DFT results

Formula; System; Method; Remark; Initial-state part of the N 1s shift (relative to N bonded to 2 C and Ta in gaseous Ta(NtBu)(NEt2)3, after adding the adsorbate-free surface's work function) [eV]
Ru(0001) surface with a monolayer of hydrogen adsorbed at fcc hollow sites; "N atom (in C16H40N4Ta, which has no bond to the surface; bonded to H, 2 C and Ta) of reacted Ta(NtBu)(NEt2)3 (turned into C16H40N4Ta (with H from the slab, with no bond to the surface)), coverage = 0.63/nm2"; r²SCAN ΔSCF on r²SCAN+rVV10 geometries; "not checked against measurements; other products may be lower"; 3.99